DFT results

amorphous 2:2:1 indium-gallium-zinc oxide, O atom (bonded to 2 In and 1 Ga; 3.59 Å from the defect) at interstitial H (charge +1; as a hydroxyl; nearest metals Ga at 2.3 Å, Ga at 2.3 Å, Zn at 2.4 Å, Zn at 2.5 Å and In at 2.6 Å) by LAK on r2SCAN geometries (remark: such values missed their lab check; a learned potential made the glass; includes a lasting rearrangement of the glass) => quadrupole coupling C_Q of ¹⁷O 4.47 MHz
amorphous InGaZnO4 quenched at 3 K/ps, O atom (bonded to 1 Ga and 2 Zn; 2.82 Å from the defect) at an O vacancy holding two H (charge 0; as two H on metals; the missing O was bonded to 1 In, 1 Ga and 1 Zn; nearest metals Zn at 2.1 Å, In at 2.1 Å, Zn at 2.7 Å, Ga at 3.0 Å and Ga at 3.1 Å) by LAK on r2SCAN geometries (remark: such values missed their lab check; a learned potential made the glass) => quadrupole coupling C_Q of ¹⁷O 4.51 MHz
amorphous In-Ga-Zn oxide (In:Ga:Zn = 2:1:1), O atom (bonded to 4 In at 2.11 to 2.32 Å), defect-free, quenched sample 4 by r2SCAN with semicore states (remark: such values missed their lab check; a learned potential made the glass) => quadrupole coupling C_Q of ¹⁷O 3.93 MHz
amorphous In-Ga mixed oxide with a molar In-to-Ga ratio of 3:1, O atom (bonded to 3 In; 3.76 Å from the defect) at an O vacancy holding one H (charge +1; as H on metal; the missing O was bonded to 4 In; nearest metals In at 2.1 Å, In at 2.2 Å, In at 2.3 Å, In at 3.0 Å and Ga at 3.3 Å) by HSE06 on r2SCAN geometries (remark: such values missed their lab check; a learned potential made the glass) => quadrupole coupling C_Q of ¹⁷O 3.78 MHz
amorphous In-Zn mixed oxide with a molar In-to-Zn ratio of 2:1, O atom (bonded to 4 In; 3.13 Å from the defect) at interstitial H (charge -1; as H on metal; nearest metals Zn at 1.6 Å, Zn at 1.7 Å, In at 3.0 Å, Zn at 3.3 Å and In at 3.4 Å) by LAK on r2SCAN geometries (remark: such values missed their lab check; a learned potential made the glass; usually not the lowest form at this charge) => quadrupole coupling C_Q of ¹⁷O 2.89 MHz
amorphous 1:2:1 indium-gallium-zinc oxide, O atom (bonded to 1 In, 1 Ga and 2 Zn; 3.85 Å from the defect) at interstitial H (charge +1; as a hydroxyl; nearest metals Zn at 2.5 Å, Zn at 2.5 Å, Zn at 2.5 Å, Ga at 3.2 Å and Ga at 3.2 Å) by HSE06 on r2SCAN geometries (remark: such values missed their lab check; a learned potential made the glass) => quadrupole coupling C_Q of ¹⁷O 2.77 MHz
amorphous 1:3:2 indium-gallium-zinc oxide, O atom (bonded to 2 In and 1 Ga; to 3 In and 1 Ga without the defect; 2.74 Å from the defect) at interstitial H (charge -1; as H on metal; nearest metals Zn at 1.9 Å, In at 1.9 Å, Ga at 2.6 Å, In at 2.8 Å and Zn at 2.8 Å) by LAK on r2SCAN geometries (remark: such values missed their lab check; a learned potential made the glass; usually not the lowest form at this charge; includes a lasting rearrangement of the glass) => quadrupole coupling C_Q of ¹⁷O 3.81 MHz
amorphous 4:2:3 indium-gallium-zinc oxide, O atom (bonded to 1 In, 1 Ga and 1 Zn at 1.80 to 2.14 Å), defect-free, quenched sample 1 by r²SCAN (remark: such values missed their lab check; a learned potential made the glass) => quadrupole coupling C_Q of ¹⁷O -3.40 MHz, field-gradient asymmetry η 0.71
amorphous In-Ga-Zn oxide (In:Ga:Zn = 3:1:2), O atom (bonded to 1 In, 2 Ga and 1 Zn; 3.14 Å from the defect) at an O vacancy (charge +2; the missing O was bonded to 2 In and 1 Ga; nearest metals Ga at 2.4 Å, In at 2.6 Å, Ga at 3.2 Å, In at 3.3 Å and Zn at 3.4 Å) by LAK on r2SCAN geometries (remark: such values missed their lab check; a learned potential made the glass) => quadrupole coupling C_Q of ¹⁷O -2.36 MHz
amorphous Ga-Zn mixed oxide with a molar Ga-to-Zn ratio of 1:2, O atom (bonded to 1 Ga and 2 Zn at 1.81 to 1.95 Å), defect-free, quenched sample 2 by HSE06 on r2SCAN geometries (remark: such values missed their lab check; a learned potential made the glass) => quadrupole coupling C_Q of ¹⁷O 4.59 MHz
amorphous In-Zn mixed oxide with a molar In-to-Zn ratio of 1:2, O atom (bonded to 1 In and 3 Zn at 1.99 to 2.20 Å), defect-free, quenched sample 2 by r2SCAN with semicore states (remark: such values missed their lab check; a learned potential made the glass) => quadrupole coupling C_Q of ¹⁷O -3.31 MHz
amorphous 4:1:1 indium-gallium-zinc oxide, O atom (bonded to 3 In and 1 Zn; 2.92 Å from the defect) at interstitial H (charge -1; as a hydroxyl; nearest metals Zn at 2.3 Å, In at 2.5 Å, In at 2.6 Å, In at 2.6 Å and In at 2.8 Å) by LAK on r2SCAN geometries (remark: such values missed their lab check; a learned potential made the glass; it may ionize in a larger cell; metals trap two of the electrons, and in HSE06 such forms are almost never as stable as charge +1) => quadrupole coupling C_Q of ¹⁷O 1.46 MHz
amorphous 1:1:4 indium-gallium-zinc oxide, O atom (bonded to 1 Ga and 2 Zn; 1.72 Å from the defect) at interstitial H (charge +1; as a hydroxyl; nearest metals Ga at 2.5 Å, Zn at 2.5 Å, Zn at 2.5 Å, Zn at 2.6 Å and Zn at 2.9 Å) by r²SCAN (remark: such values missed their lab check; a learned potential made the glass) => quadrupole coupling C_Q of ¹⁷O -3.55 MHz, field-gradient asymmetry η 0.48
amorphous In-Zn oxide (In:Zn = 1:3), O atom (bonded to 2 In and 2 Zn; 2.91 Å from the defect) at an O vacancy holding two H (charge 0; as two H on metals; the missing O was bonded to 2 In and 2 Zn; nearest metals Zn at 1.9 Å, Zn at 2.3 Å, In at 2.4 Å, In at 2.6 Å and Zn at 2.7 Å) by HSE06 on r2SCAN geometries (remark: such values missed their lab check; a learned potential made the glass; includes a lasting rearrangement of the glass) => quadrupole coupling C_Q of ¹⁷O 1.77 MHz
amorphous 5:1:3 indium-gallium-zinc oxide, O atom (bonded to 3 In and 1 Zn; 2.80 Å from the defect) at interstitial H (charge +1; as a hydroxyl; nearest metals In at 2.5 Å, In at 2.6 Å, In at 2.7 Å, In at 2.7 Å and In at 3.0 Å) by r²SCAN (remark: such values missed their lab check; a learned potential made the glass) => quadrupole coupling C_Q of ¹⁷O 3.81 MHz, field-gradient asymmetry η 0.76
amorphous 3:1:1 indium-gallium-zinc oxide, O atom (bonded to 2 In and 1 Zn at 2.09 to 2.12 Å), defect-free, quenched sample 1 by r2SCAN with semicore states (remark: such values missed their lab check; a learned potential made the glass) => quadrupole coupling C_Q of ¹⁷O -2.13 MHz
amorphous In-Ga mixed oxide with a molar In-to-Ga ratio of 1:1, O atom (bonded to 3 In and 1 Ga; 2.67 Å from the defect) at an O vacancy (charge 0; the missing O was bonded to 1 In and 3 Ga; nearest metals In at 1.5 Å, Ga at 1.6 Å, Ga at 2.7 Å, Ga at 2.7 Å and Ga at 3.1 Å) by LAK on r2SCAN geometries (remark: such values missed their lab check; a learned potential made the glass; includes a lasting rearrangement of the glass) => quadrupole coupling C_Q of ¹⁷O -1.62 MHz
amorphous In-Ga-Zn oxide (In:Ga:Zn = 5:1:6), O atom (bonded to 2 In and 1 Zn at 1.91 to 2.09 Å), defect-free, quenched sample 2 by r2SCAN with semicore states (remark: such values missed their lab check; a learned potential made the glass) => quadrupole coupling C_Q of ¹⁷O 3.66 MHz
amorphous 1:1:2 indium-gallium-zinc oxide, O atom (bonded to 1 In and 2 Ga at 1.81 to 2.13 Å), defect-free, quenched sample 2 by r2SCAN with semicore states (remark: such values missed their lab check; a learned potential made the glass) => quadrupole coupling C_Q of ¹⁷O 6.13 MHz
amorphous Ga-Zn mixed oxide with a molar Ga-to-Zn ratio of 1:1, O atom (bonded to 1 Ga and 2 Zn; 2.37 Å from the defect) at an O vacancy holding one H (charge +1; as H on metal; the missing O was bonded to 2 Ga and 2 Zn; nearest metals Zn at 1.8 Å, Zn at 2.0 Å, Ga at 2.5 Å, Zn at 3.0 Å and Ga at 3.0 Å) by r²SCAN (remark: such values missed their lab check; a learned potential made the glass) => quadrupole coupling C_Q of ¹⁷O 5.71 MHz, field-gradient asymmetry η 0.40
In2O3 with an amorphous structure, O atom (bonded to 4 In; to 3 In without the defect; 2.67 Å from the defect) at interstitial H (charge -1; as H on metal; nearest metals In at 2.0 Å, In at 2.0 Å, In at 2.6 Å, In at 2.8 Å and In at 3.4 Å) by HSE06 on r2SCAN geometries (remark: such values missed their lab check; a learned potential made the glass; usually not the lowest form at this charge) => quadrupole coupling C_Q of ¹⁷O 2.01 MHz